Simulation summary

Crystal  Symmetry  System  Theory  Atomic volume [Å³/atom]
orthorhombic PdTa<sub>3</sub>  Cmmm, no. 65  -  hybrid DFT (HSE06)  17
trigonal C<sub>3</sub>NbTa<sub>5</sub>  P31m, no. 157  -  r2SCAN+D3(BJ)+SOC  14
tetragonal CoInSc<sub>2</sub>  P4/mmm, no. 123  -  DFT (r2SCAN)  19
tetragonal Al<sub>4</sub>IrRh<sub>3</sub>  P4/mmm, no. 123  (110) biaxial strain, ε = +1%  DFT-PBEsol  13
Li2CdPbO4  Imma  Imma order with 46% unlike pairs  SevenNet-l3i5 (machine-learned potential)  12
orthorhombic ordered Cs<sub>0.5</sub>Rb<sub>1.5</sub>PF<sub>5</sub>  Pmm2, no. 25  -  hybrid DFT (HSE06)  20
cubic Co<sub>4</sub>PtTi  F-43m, no. 216  -  DFT-PBEsol  12
cubic P<sub>4</sub>Sn<sub>3</sub>  P-43m, no. 215  (111) biaxial strain, ε = +1.6%  hybrid DFT (HSE06)  26